Calculated properties

Compound; Symmetry; Case; Theory; Remark; Result
NiAl(110) (clean surface); -; Sn atom (bonded to Ni of the surface) of intact adsorbed SnCl4, coverage = 1.08/nm2; r²SCAN ΔSCF on r²SCAN+rVV10 geometries; "not checked against measurements; partly dissociated, with a bond stretched by over 18%; at best metastable, as a reacted form is lower"; "core-level Sn 3d5/2 binding-energy shift (relative to Sn bonded to 4 Cl in gaseous SnCl4, after adding the adsorbate-free surface's work function) -4.51 eV; initial-state part of the Sn 3d5/2 shift (relative to Sn bonded to 4 Cl in gaseous SnCl4, after adding the adsorbate-free surface's work function) -1.80 eV; final-state (screening) part of the Sn 3d5/2 shift (relative to Sn bonded to 4 Cl in gaseous SnCl4, after adding the adsorbate-free surface's work function) -2.71 eV"
H-containing amorphous SiOCN (11 at.% H, simulated as Si40O40N18C10H14); -; one CO2 molecule, lowest-energy site in one cell, centered 3.1 Å from the nearest atom of the pristine glass, shortest contact O–H 2.70 Å; r²SCAN on r²SCAN+rVV10 geometries; "not checked against measurements; the glass is a bond-switching model; for the intact gas, which may also react with the glass"; solution energy (from the free gas, negative if bound) -0.30 eV
Sc vacancy on Al/Sc-terminated C15 Al2Sc(110); -; without reconstruction, thermodynamically most stable termination; RPBE + transition-state theory with r²SCAN vibrations; "the same calculation in r2SCAN missed its lab check on pure metals' adatoms; this ideal face wouldn't be stable in equilibrium"; "log10 of the defect's own diffusion coefficient in cm²/s at 300 °C (along [-110]) -10.5; log10 of the surface mass-transport diffusivity δD in cm³/s at 100 °C (along [-110], stoichiometric crystal) -28.1; log10 of the surface mass-transport diffusivity δD in cm³/s at 300 °C (along [-110], stoichiometric crystal) -21.6; log10 of the surface mass-transport diffusivity δD in cm³/s at 400 °C (along [-110], stoichiometric crystal) -19.8"
4H-SiC; P63mc; Si on C's site next to interstitial O, 4H polytype, charge +2, C1 symmetry, local vibrational mode: the highest of 5, mostly of atoms other than the defect's O and Si, in a phonon gap; r2SCAN; its lab check passed, but had no case like this; "isotope shift of the harmonic wavenumber (³⁰Si in place of ²⁸Si at the defect's Si) -1.4 cm-1; isotope shift of the harmonic wavenumber (¹³C in place of ¹²C at a C 2.32 Å from the defect's Si) -6.9 cm-1"
gaseous HfHF; -; name: fluorohydridohafnium; ωB97M-V//ωB97X-D3(BJ); "not checked against measurements; spin-contaminated"; "vertical ionization energy 7.45 eV; adiabatic ionization energy 7.22 eV; vertical electron affinity 0.61 eV; adiabatic electron affinity 0.66 eV; anion vertical detachment energy 0.77 eV"
clean (100)-oriented TiN surface; -; "reaction BuNH2 → C4H10N* + H* (by N-H scission, with the H going to the surface's N; BuNH2 = butylamine), 10 Pa gas pressure, 1.16 nm² cell"; transition-state theory on rev-vdW-DF2//r²SCAN+rVV10; "this method missed its lab check on sticking probabilities; the product can fall back, so it assumes a further step that takes 1 s"; "log10 of the net rate per site in s⁻¹, ignoring competing reactions (150 °C) -11.7; log10 of the net rate per site in s⁻¹, ignoring competing reactions (250 °C) -12.0; log10 of the net rate per site in s⁻¹, ignoring competing reactions (350 °C) -12.3; log10 of the net rate per site in s⁻¹, ignoring competing reactions (450 °C) -12.4"
O vacancy in an W(110)-electrode stack of amorphous Al2O3 holding 6.2 more O per nm²; -; distance to the outermost electrode plane 1.4 Å, interface 2, neighbours: 1 Al, 3 W, sheet density 8.8×10¹³ cm⁻²; HSE06; "one site in one model; only its sign was checked against measurements"; shift of the electron barrier (positive if the effective work function rises) -0.02 eV
Si(111):Cl with one Cl per top Si; -; "etch step H(g) → H (on the site's own Si), with the surface's Si-Si (the named bond) parted (the first reaction of H• near the Si-Si back bond of (*Si)2SiCl2; once the site has reacted with 1 Cl2), 1.15 nm² surface cell"; RPBE//r²SCAN+rVV10; "r2SCAN+rVV10 missed its lab check on barriers; an adsorbed atom starts beneath the surface; another bond may react more easily; includes the strain of a crowded layer; its electronic state is in doubt; semilocal DFT tends to lower or remove radicals' barriers; the path was followed in a higher electronic state"; reverse barrier 2.90 eV
hydroxylated monoclinic HfO2(-111), with 2.3 terminal OH and 2.3 bridging OH per nm²; -; "band of the O-H stretch of hydrogen-bonded OH bonded to two Hf (the lower in wavenumber of 2 such; one mode per cell) at the reacting site after the step O-H* + Hf(OMe)4 → O-Hf(OMe)3* + MeOH, 1.3 nm² cell"; r²SCAN+rVV10; "such values missed their lab check in r2SCAN+rVV10; the product may have lower forms"; "harmonic wavenumber 3258 cm-1; harmonic wavenumber with D in place of H 2375 cm-1"
gallium(III) phosphide; -; O_{i}, neutral defects at 1e20 cm⁻³; PBEsol (partly with r²SCAN force constants) + T-matrix and Boltzmann transport; "the same calculation in r2SCAN missed its lab check; rough, as an atom is too loosely held to be harmonic"; "lattice thermal conductivity at 200 K 73.6 W/(m K); lattice thermal conductivity at 400 K 39.4 W/(m K); lattice thermal conductivity at 600 K 26.7 W/(m K)"
a-Al2O3 (7.2 OH/nm²); -; "reaction O-[C2H5]* + MoCl5 → O-MoCl4* + [C2H5]Cl at a full inhibitor layer of iodoethane (bound by EtI + H* → C2H5* + HI; 4.5 per nm²), 10 Pa gas pressure, 1.11 nm² cell"; transition-state theory on r²SCAN+rVV10; "not checked against measurements; from a constrained structure, not a true saddle; one patch of a glass that a learned potential made; the slab has a lower form; with estimated vibrations"; "log10 of the prefactor of the reaction from the adsorbed state in s⁻¹ (400 °C) 13.2; log10 of the rate constant of the reaction from the adsorbed state in s⁻¹ (400 °C) -9.0"
oxidative attack by aqueous peroxyacetic acid on the Ge–H bond of the Ge model cluster Ge(GeH3)2F-H; -; reactants plus 3 explicit H2O, etchant conc. 1 M, multistep oxidative route; ωB97M-V/C-PCM//B3LYP-D4; this method missed its lab check; "Gibbs energy of the reactant complex relative to the separated reactants (25 °C) 38.9 kJ/mol; Gibbs energy of the intermediate relative to the separated reactants (adduct, 25 °C) 26.8 kJ/mol; Gibbs energy of the product complex relative to the separated reactants (25 °C) -352.6 kJ/mol"
methylated amorphous SiO2 (a model of SiOCH), with 2.8 Si-CH3 and 1.4 OH per nm²; -; "dicarbonyl(cyclopentadienyl)(ethyl)ruthenium adsorbed on a full inhibitor layer of (dimethylamino)trimethylsilane (bound by SiMe3(NMe2) + H* → SiC3H9* + C2H7N; 0.7 per nm²), 1.45 nm² cell, gas at 10 Pa"; transition-state theory on rev-vdW-DF2//r²SCAN+rVV10; "not checked against measurements; one patch of a glass that a learned potential made; the slab may have a lower form; with estimated vibrations"; log10 of the equilibrium fractional coverage by the intact molecule, ignoring reactions (250 °C) -9.4
Ge(001) 2×1 surface without co-adsorbates; -; "reaction GeH2* → GeH* + H* (decomposition of an adsorbed fragment; the group's H moves to a surface Ge atom that is two bonds from its site) bridging the two atoms of one dimer (Ge and Ge), 2.56 nm² surface cell"; rev-vdW-DF2//r²SCAN+rVV10; r2SCAN+rVV10 missed its lab check on barriers; "activation barrier 0.77 eV; reverse barrier 1.00 eV"
indium gallium zinc oxide; P2/m; N_{i}, ordered cation arrangement, net magnetization 0 μB (q = +5), 1 μB (q = +4); HSE06; "a lower electronic state was found; one charge is never the lowest (negative U); an unsure charge correction; the carrier changes its orbital on the way; such barriers missed their lab check, and real ones can be far lower"; "Marcus capture barrier (electron capture at charge +5) 0.18 eV; classical capture barrier from the configuration-coordinate curves (hole capture at charge +4) 0.35 eV; Marcus capture barrier (hole capture at charge +4) 0.29 eV"
amorphous In-Ga-Zn-O (In:Ga:Zn = 3:1:2); -; "In atom (bonded to 5 O; 3.38 Å from the defect) at an O vacancy holding one H (charge -1; as H on metal; the missing O was bonded to 4 In; nearest metals In at 1.9 Å, In at 2.0 Å, In at 2.3 Å, In at 2.3 Å and Ga at 3.5 Å)"; LAK on r²SCAN geometries; "such values missed their lab check, which had only other elements; a learned potential made the glass; metals trap two of the electrons, and in HSE06 such forms are almost never as stable as charge +1"; quadrupole coupling C_Q of ¹¹⁵In -149 MHz